First-principles data

We ran DFT (LDA) on Hf-doped rutile TiO<sub>2</sub> (1 Hf replacing Ti in 8 formula units) ((001) film at 0% biaxial strain, space group C2/m, the ideal rutile cell's axes a ≤ b) (remark: the same calculation in PBEsol on the r2SCAN+rVV10 structure missed its lab check) and found that its high-frequency dielectric constant along a is 6.90, its high-frequency relative permittivity ε<sub>∞</sub> in the b direction is 6.90 and its high-frequency dielectric constant along c is 8.19.